r²SCAN+rVV10 gives orthorhombic NaLiAc2O2Te2 (010) (space group No. 49) an EA (semi-local DFT) of 1.43 eV and a semi-local DFT ionization potential (IP) of 4.28 eV.
r²SCAN gives tetragonal ScZr2V3N3 (space group No. 123) a modulus of elasticity in shear of 131 GPa and a tensile modulus of 324 GPa.
r²SCAN+D3 predicts that monoclinic GdAs23Te12Se24 (space group No. 8) has a modulus of elasticity in shear of 19 GPa and a tensile modulus of 46 GPa.
r²SCAN predicts that tetragonal MgZr2TiN4 (space group No. 131) has a modulus of elasticity in shear of 180 GPa and a tensile modulus of 434 GPa.